Compound & Case & Method & Remark & Result \\
\hline
clean (0001) surface of ruthenium & reaction HfCp(NMe2)3 → Hf(C5H5)(NMe2)2* + NMe2* (HfCp(NMe2)3 = (cyclopentadienyl)tris(dimethylamido)hafnium), 1.01 nm² supercell & rev-vdW-DF2//r2SCAN+rVV10 & not checked against measurements & reaction energy to the adsorbed products, relative to the separated reactants -2.09 eV \\
bare Mo(110) & reaction C3H7Si* → C3H7* + Si* at a full inhibitor layer of trichloro(propyl)silane (bound by Si(nPr)Cl3 → SiC3H7* + 3 Cl*; 2.0 per nm²), 1.54 nm² cell & RPBE//r2SCAN+rVV10 & r2SCAN+rVV10 missed its lab check on layers' densities and losses; other bonds change too; the products may lie far above their lowest places & reaction energy to the adsorbed products 1.81 eV \\